First-principles data

At the transition-state theory on r²SCAN+rVV10 level, the reaction O-H* + Ru(PhEt)(Et-chd) → O-Ru(PhEt)(Et-chd·H)* (Ru(PhEt)(Et-chd) = (1-ethyl-1,4-cyclohexadiene)(ethylbenzene)ruthenium) at a full inhibitor layer of butylphosphonic acid (bound by BuPO3H2 + OH* → PC4H10O3* + H2O; 3.4 per nm²) on a-SiO2 slab with 4.1 surface OH per nm² (1.45 nm² supercell, gas pressure 10 Pa) (remark: not checked against measurements; a structure isn't fully relaxed; from a constrained structure, not a true saddle; one patch of a glass that a learned potential made; the slab has a lower form; with estimated vibrations) shows a log10 of the forward prefactor in s⁻¹ at 250 °C, with the adsorbed state as the initial state of 13.0 and a base-10 logarithm of the unimolecular rate constant from the adsorbed state in s⁻¹ at 250 °C of -49.7.

According to DD-PBE0 on HSE06 geometries, a Fe substitutional on Ga paired with a vacancy on the N sublattice in wurtzite gallium mononitride (charge +2, spin 2, about Cs symmetry, nucleus: Ga with 4 N at 1.92 to 1.95 Å, 3.24 Å from the atom with the most spin) (remark: the sign means little, as η is near 1) has a ⁶⁹Ga nuclear quadrupole coupling eQV_zz/h of 7.19 MHz.

According to HSE06-D3(BJ)//r²SCAN+rVV10, the reaction OH* + CF3COOH → O2CCF3* + H2O (surface group's replacement) on hydroxylated HfO2 (monoclinic) (-111), 2.3 terminal + 2.3 bridging OH/nm^2 (cell cross-section 1.31 nm² parallel to the surface) (remark: not checked against measurements; a more strongly bound state lies off this path) has a reactant adsorption energy (negative if bound) of -0.82 eV.

According to transition-state theory on optB88-vdW//r²SCAN+rVV10 (no better than guessing on published processes), the initial uptake of bis(ethylcyclopentadienyl)ruthenium after the inhibitor acetylacetone (enol) (100 Pa; a layer with a one-molecule gap in each cell wherever it stays) on uncovered W(110) compared with a SiOCH surrogate, methylated amorphous SiO2 carrying 2.8 Si-bound CH3 and 1.4 OH per nm² (at 10 Pa precursor) (remark: r2SCAN+rVV10 missed its lab check on sticking probabilities; first steps on ideal surfaces, not a film's selectivity; one patch of a glass that a learned potential made; the slab may have a lower form; this approach missed its lab check on selectivity; uptake on SiOCH may be too high; uptake on W(110) may be too high) has a log10 of the uptake rate ratio of W(110) to SiOCH at 250 °C of 14.7 and a log10 of the uptake rate ratio of W(110) to SiOCH at 350 °C of 12.4.

At the LAK level, Mg substituting for Hf in a Ti3AlC(001)/monoclinic HfO2(001)/Ti3AlC(001) stack (2.9 Å from the electrode surface plane at interface 1, coordinated by 6 O, 7.5×10¹³ cm⁻²) (remark: one site in one model) shows a defect-to-electrode electron transfer (Bader charge analysis) of -0.34 and a net Bader charge of the Mg atom of 1.76 e.

At the LDA level, wurtzite Al0.75Sc0.25N containing 16.7 at.% gallium relative to total cations ((0001)-oriented film at 0% biaxial strain, single Al28Sc12Ga8N48 special quasirandom structure) (remark: the same calculation in r2SCAN+rVV10 missed its lab check) shows an electromechanical coupling coefficient k_t² of 15.1 %.

According to optB88-vdW//rev-vdW-DF2, chlorine adatom layer on the silicon-terminated (112) surface of the tetragonal polymorph of WSi2 (1.24 nm² of surface per periodic cell) (remark: not checked against measurements; the surface itself rearranges; lies above a mixture of thinner and denser layers in rev-vdW-DF2; may be far too high, as forms that rebuild the surface were set aside) has a mean energy of formation per adsorbate from Cl2(g) at 11.3 per nm² of -1.65 eV.

According to HSE06 on r²SCAN geometries, an O atom (bonded to 3 In; 3.40 Å from the defect) at an O vacancy holding one H (charge -1; as H on metal; the missing O was bonded to 3 In; nearest metals In at 1.9 Å, In at 2.0 Å, In at 2.4 Å, In at 2.7 Å and Zn at 4.0 Å) in a-In-Zn-O (cation ratio In:Zn = 5:1) (remark: such values missed their lab check; a learned potential made the glass; the structure isn't a minimum in HSE06; it may ionize in a larger cell; metals trap two of the electrons, and in HSE06 such forms are almost never as stable as charge +1) has a nuclear quadrupole coupling constant C_Q of ¹⁷O of 6.50 MHz.

At the PBEsol ΔSCF on HSE06 geometries level, a Si atom (bonded to 1 H at 1.52 Å, 1 O at 1.69 Å and 3 Si at 2.36 to 2.49 Å; bonded to the added H; 0.4 Å into the Si from the interface) at interstitial H (charge -1; 0.6 Å into the amorphous SiO2 from the interface) in a stack of SiO2 on Si(111) (remark: atoms' shifts narrowly missed their lab check; one small model of the interface; a lower structure may be missing; the frozen core made Si's shifts 12% too large in test molecules) shows a Si 2p CLS vs. the same atom with the defect absent of -0.80 eV, a Si 2p initial-state shift referenced to the same atom without the defect of -0.84 eV and a final-state contribution to the Si 2p core-level shift relative to the same atom without the defect of 0.04 eV.

At the transition-state theory on r²SCAN+rVV10 level, the reaction Ru(tmm)(CO)3 → Ru(tmm)(CO)2* + CO* (Ru(tmm)(CO)3 = tricarbonyl(trimethylenemethane)ruthenium) at a full inhibitor layer of butanethiol (bound by BuSH → C4H9* + S* + ½ H2; 2.7 per nm²), less one molecule per cell, on bare W(110) surface (1.48 nm² supercell, gas pressure 10 Pa) (remark: not checked against measurements; an unconfirmed saddle; the inhibitors move aside, over an unknown barrier; the product can fall back, so it assumes a further step that takes 1 s; with estimated vibrations) shows a log10 of the net rate per site in s⁻¹ at 150 °C, ignoring competing reactions of -4.6, a log10 of the net rate per site in s⁻¹ at 250 °C, ignoring competing reactions of -3.8 and a log10 of the net rate per site in s⁻¹ at 350 °C, ignoring competing reactions of -3.3.

At the RPBE level, the jump of one host Ag atom into a neighboring Ag vacancy in Ag [Fm-3m] (2.9 Å jump with fractional vector 0, 0.5, 0.5) (remark: not checked against measurements) shows an energy barrier E_b of 0.52 eV.

According to transition-state theory on optB88-vdW//r²SCAN+rVV10, the reaction MoO2(acac)2 → C10H13MoO6* + H* (by C-H scission; MoO2(acac)2 = bis(acetylacetonato)dioxomolybdenum) at a full inhibitor layer of (dimethylamino)trimethylsilane (bound by SiMe3(NMe2) → SiC5H14N* + ½ H2; 2.0 per nm²) on bare Mo(110) surface (1.54 nm² supercell, gas pressure 10 Pa) (remark: not checked against measurements; a higher saddle may lie on the way; an unconfirmed saddle; the inhibitors move aside, over an unknown barrier; with estimated vibrations) has a log10 of the net rate per site in s⁻¹ at 150 °C, ignoring competing reactions of 4.2, a log10 of the net rate per site in s⁻¹ at 250 °C, ignoring competing reactions of 4.1 and a log10 of the net rate per site in s⁻¹ at 350 °C, ignoring competing reactions of 4.1.

At the ωB97M-V//ωB97X-D3(BJ) level, gaseous Ag(MeCp)⁺ (rearranged, cation of: (methylcyclopentadienyl)silver) shows a lowest-energy spin multiplicity of 2.

According to r²SCAN+rVV10, a shorted parallel-plate capacitor made of (0001)-oriented WZ Al0.67Sc0.33N and (111)-oriented, titanium-terminated TiN electrodes (8 cation planes thick, ordered alloy with zigzag chains of the rarer cation, at +1% biaxial strain, rock-salt TiN strained to fit the film, abrupt single-domain model) (remark: not checked against measurements) has a zero-field OOP polarization of the mid-film geometry (layered-hexagonal ref.) of 106.4 μC/cm², an electric displacement at the centre of the film of 109.5 μC/cm², an ε_zz at the film center (relative to bulk at the same in-plane lattice) of 0.9 % and a mean cation–anion relative polar displacement along the plane normal in the bulk of 0.47 angstrom.

According to CCSD(T)//ωB97X-D3(BJ), the gas-phase dissociative ionization e⁻ + InMe(SH) → InMe + SH⁺ + 2 e⁻ (remark: not checked against measurements) has a thermochemical threshold at 0 K of 12.10 eV.

According to RPBE + harmonic transition-state theory on rescaled r²SCAN geometries and vibrations, diffusion of interstitial I in titanium(III) nitride (TiN) [#225] (at the energy minimum I displaces one N atom and sits on its lattice site) (remark: not checked against measurements; the small cell strains the interstitial, raising its energy; the small cell strains the saddle, raising its energy; a lower path may have been missed; most of the impurity would be trapped at vacancies, so a measured diffusivity would be lower) has a log10 of the diffusion coefficient in m²/s at 100 °C of -55.2, a log10 of the diffusion coefficient in m²/s at 400 °C of -33.7, a log10 of the diffusion coefficient in m²/s at 800 °C of -23.7, an activation energy for diffusion from the Arrhenius slope at 400 °C of 3.58 eV and a base-10 logarithm of the Arrhenius prefactor for diffusion in m²/s at 400 °C of -6.8.

At the binary-encounter-Bethe (BEB) theory on Hartree-Fock orbitals with an ωB97M-V threshold level, gaseous MoO(Me-amd)2 (name: bis(N,N'-dimethylacetamidinato)oxomolybdenum) (remark: not checked against measurements; Hartree-Fock's electronic state may differ from DFT's) shows an electron-impact ionization rate constant (Maxwellian EEDF, T_e = 2 eV) of 1.9e-15 m³/s, an electron-impact ionization rate constant (Maxwellian EEDF, T_e = 3 eV) of 9.7e-15 m³/s, an electron-impact ionization rate constant (Maxwellian EEDF, T_e = 5 eV) of 4.9e-14 m³/s and an electron-impact ionization rate constant (Maxwellian EEDF, T_e = 10 eV) of 2.3e-13 m³/s.

According to harmonic transition-state theory on rev-vdW-DF2, the reaction HN(CH3)2* → CH3NHCH2* + H* on Si-terminated CoSi2(111) (remark: this method missed its lab check on barriers) has a 200 °C forward rate constant, log10(k/s⁻¹) of 0.2, a 300 °C forward rate constant, log10(k/s⁻¹) of 2.3, a 400 °C forward rate constant, log10(k/s⁻¹) of 3.7, a 300 °C reverse rate constant per site at unit coverages, log10(k/s⁻¹) of 5.3 and a log10 of the reactive uptake coefficient per gas-surface collision at T = 300 °C of -4.7.

At the r²SCAN+rVV10 level, monoclinic (P21/c) Hf0.5Zr0.5O2 (clamped to the polar phase's (101) plane at -2% biaxial strain, in its own lowest orientation, one quasi-random Hf16Zr16O64 cell) (remark: the monoclinic phase is strongly distorted) shows a volumetric mass density of 7.932 g/cm3 and an effective polar phonon frequency of 267 cm⁻¹.

At the ωB97M-V//PBE0-D3(BJ) level, the gas-phase reaction Y(OEt)3 → Y(OH)(OEt)2 + C2H4 (remark: not checked against measurements) shows a ΔH‡ (298 K), one step of 276.6 kJ mol⁻¹, a ΔG‡ (298 K, 1 bar), one step of 276 kJ mol⁻¹, a ΔG‡ (500 K, 1 bar), one step of 276 kJ mol⁻¹ and a ΔG‡ (700 K, 1 bar), one step of 275 kJ mol⁻¹.

According to self-consistent HSE06 on r²SCAN+rVV10 geometries, a shorted parallel-plate capacitor made of (0001)-oriented WZ AlN and (111)-oriented, niobium-terminated NbN electrodes (sharp-interface monodomain model, 8 cation planes, NbN (NaCl prototype, Fm-3m) strained to the film's in-plane cell) (remark: not checked against measurements; an electrode reconstructed; a hybrid is unreliable in the metal) has an electric field in the film perpendicular to the interfaces (positive in the polarisation direction) of -3.0 MV/cm.

At the transition-state theory on r²SCAN+rVV10 level, the reaction phenol → OPh* + H* (by O-H scission) on a-Al2O3 slab with 7.2 surface OH per nm² (1.11 nm² supercell, gas pressure 10 Pa) (remark: this method missed its lab check on sticking probabilities; a lower path may exist; includes a surface proton's move; one patch of a glass that a learned potential made; the slab has a lower form; with estimated vibrations) shows a log10 of the forward prefactor in s⁻¹ at 250 °C, with the adsorbed state as the initial state of 12.6 and a base-10 logarithm of the unimolecular rate constant from the adsorbed state in s⁻¹ at 250 °C of 5.6.

According to PBEsol on r²SCAN+rVV10 geometries, a wurtzite-structured Al0.67Sc0.33N(0001) thin film with ruthenium (0001) top and bottom electrodes shorted together (single-domain film 8 cation planes thick, atomically sharp interfaces, less abundant cation ordered in zigzag chains, hexagonal close-packed ruthenium strained to match the film) (remark: the same calculation in r2SCAN+rVV10 missed its lab check; includes any change in the interface's bonding) has a ΔΦ_B for electrons (P away from electrode − P toward electrode) of -0.30 eV.

At the r2SCAN level, rock-salt argentous fluoride [#225] (remark: the lattice has imaginary phonons at 295 K in one or more functionals) shows a length of lattice vector a of 4.920 angstrom. Experiment gives AgF (Fm-3m) a = 4.92 Å (rocksalt, 298 K).